Q: What does r2SCAN+D4 give for Be6Cd2Zn4Te11Br (#8) (middle pair) (remark: doubtful: it includes the strain energy of another functional's geometry)?
A: The pairwise interaction energy ΔE_int (positive = repulsive) is -1.262 eV.

Task: estimate the PET-OMat-S (machine-learned potential) result for YSc6Se7S (#115) (middle pair).
Answer: pairwise interaction energy ΔE_int (positive = repulsive) 0.131 eV

Q: What does HSE06 give for Pd18Tl2In25 (C2/m) (close pair) (remark: doubtful: it includes the strain energy of another functional's geometry)?
A: The pairwise interaction energy ΔE_int (positive = repulsive) is -0.021 eV.

Q: What does r2SCAN-L give for ordered Hf0.25Zr1.75S (#12) (close pair) (remark: doubtful: it includes the strain energy of another functional's geometry)?
A: The pairwise interaction energy ΔE_int (positive = repulsive) is 0.006 eV.

Q: What does HSE06 give for Zr10AlSn5 (#5) (middle pair) (remark: doubtful: it includes the strain energy of another functional's geometry)?
A: The pairwise interaction energy ΔE_int (positive = repulsive) is 0.021 eV.

Q: What does rVV10 give for Ga10Al6PSe13S2 (#6) (close pair) (remark: doubtful)?
A: The pairwise interaction energy ΔE_int (positive = repulsive) is -0.181 eV.

Task: estimate the HSE12s result for Ta2Fe7NiRh2 (Pm) (far pair) (remark: doubtful: it includes the strain energy of another functional's geometry).
Answer: pairwise interaction energy ΔE_int (positive = repulsive) -0.212 eV

Task: estimate the r²SCAN result for MnMo5Ru2C4N4 (#164) (far pair) (remark: doubtful: the cells may differ in a second way, such as a distortion that only some of them made, so their differences needn't come from the stated change).
Answer: pairwise interaction energy ΔE_int (positive = repulsive) 0.213 eV

Task: estimate the PET-OMat-S (machine-learned potential) result for W2Ni5Pt (#115) (far pair).
Answer: pairwise interaction energy ΔE_int (positive = repulsive) 0.013 eV

Task: estimate the N12 result for K8CaSe9 (#8) (far pair) (remark: doubtful: it includes the strain energy of another functional's geometry).
Answer: pairwise interaction energy ΔE_int (positive = repulsive) -0.644 eV

Q: What does vdW-DF3-opt1 give for Ti4Nb4Mo7Pb (#71) (close pair) (remark: doubtful: it includes the strain energy of another functional's geometry)?
A: The pairwise interaction energy ΔE_int (positive = repulsive) is -0.055 eV.

Task: estimate the HSE06 result for Zr2ZnPd8Ag (#8) (close pair) (remark: doubtful: it includes the strain energy of another functional's geometry).
Answer: pairwise interaction energy ΔE_int (positive = repulsive) -0.127 eV

Q: What does HSE06 give for Ti4In9Hg (#6) (middle pair) (remark: doubtful: it includes the strain energy of another functional's geometry)?
A: The pairwise interaction energy ΔE_int (positive = repulsive) is -0.056 eV.

Task: estimate the PBEsol result for In4Ga4Te7I (#74) (far pair) (remark: doubtful).
Answer: pairwise interaction energy ΔE_int (positive = repulsive) 0.051 eV

Q: What does HSE12+SOC give for Ru8PbB9 (Cc) (middle pair) (remark: doubtful: it includes the strain energy of another functional's geometry)?
A: The pairwise interaction energy ΔE_int (positive = repulsive) is 0.152 eV.

Task: estimate the MACE-MPA-0 (machine-learned potential) result for IrPt5Pd4Si5 (C2) (middle pair) (remark: doubtful: the cells may differ in a second way, such as a distortion that only some of them made, so their differences needn't come from the stated change).
Answer: pairwise interaction energy ΔE_int (positive = repulsive) 0.158 eV

Q: What does rev-vdW-DF2 give for W8Ge2GaSi13 (#107) (close pair) (remark: doubtful: it includes the strain energy of another functional's geometry)?
A: The pairwise interaction energy ΔE_int (positive = repulsive) is 0.137 eV.

Q: What does HSE06 give for Pb6SnPTe6 (#1) (close pair) (remark: doubtful: it includes the strain energy of another functional's geometry)?
A: The pairwise interaction energy ΔE_int (positive = repulsive) is -0.403 eV.

Q: What does LC-ωPBE give for Rb3K3Pd3SiC5 (#157) (close pair) (remark: doubtful: it includes the strain energy of another functional's geometry)?
A: The pairwise interaction energy ΔE_int (positive = repulsive) is -1.323 eV.

Task: estimate the PBEsol result for Be3Cd12As2Se13 (#1) (close pair).
Answer: pairwise interaction energy ΔE_int (positive = repulsive) -0.989 eV

Task: estimate the r²SCAN result for TiV13Co2 (#8) (far pair) (remark: doubtful: the cells may differ in a second way, such as a distortion that only some of them made, so their differences needn't come from the stated change).
Answer: pairwise interaction energy ΔE_int (positive = repulsive) -0.404 eV

Task: estimate the r²SCAN result for Ga8Al4As2BiSb9 (#6) (close pair).
Answer: pairwise interaction energy ΔE_int (positive = repulsive) -0.006 eV

Task: estimate the r²SCAN result for Al2Fe25 (#166) (far pair) (remark: doubtful: the cells may differ in a second way, such as a distortion that only some of them made, so their differences needn't come from the stated change).
Answer: pairwise interaction energy ΔE_int (positive = repulsive) 17.27 eV

Q: What does HSE06 give for HfZr5Al6 (#44) (close pair) (remark: doubtful: it includes the strain energy of another functional's geometry)?
A: The pairwise interaction energy ΔE_int (positive = repulsive) is 0.005 eV.

Q: What does PBEsol give for Ru2Co2Cu4Al7Cd (#44) (middle pair) (remark: doubtful: the reference from which the result counts may be unsound)?
A: The pairwise interaction energy ΔE_int (positive = repulsive) is -0.964 eV.

Task: estimate the PET-OMat-S (machine-learned potential) result for CaHf5Al2N2 (P-1) (far pair).
Answer: pairwise interaction energy ΔE_int (positive = repulsive) 0.071 eV

Task: estimate the HSE06 result for YMg7C8N16 (#12) (close pair) (remark: doubtful: it includes the strain energy of another functional's geometry).
Answer: pairwise interaction energy ΔE_int (positive = repulsive) -0.984 eV

Q: What does AM05 give for AlZn5SeTe5 (#1) (far pair) (remark: doubtful: it includes the strain energy of another functional's geometry)?
A: The pairwise interaction energy ΔE_int (positive = repulsive) is 0.119 eV.

Task: estimate the HSE06 result for Sr5LuO12 (Cm) (close pair) (remark: doubtful: it includes the strain energy of another functional's geometry).
Answer: pairwise interaction energy ΔE_int (positive = repulsive) -0.519 eV

Task: estimate the r2SCAN+SOC result for Zr10Ti2PdIn3 (#25) (close pair) (remark: doubtful: it includes the strain energy of another functional's geometry).
Answer: pairwise interaction energy ΔE_int (positive = repulsive) -0.072 eV

Q: What does PBEsol give for Zn2Pt19Ag15 (#1) (close pair) (remark: doubtful: the reference from which the result counts may be unsound)?
A: The pairwise interaction energy ΔE_int (positive = repulsive) is -0.184 eV.

Task: estimate the SevenNet-l3i5 (machine-learned potential) result for In2CdGa5Se6S2 (#160) (close pair) (remark: doubtful: it includes the strain energy of another functional's geometry).
Answer: pairwise interaction energy ΔE_int (positive = repulsive) -0.030 eV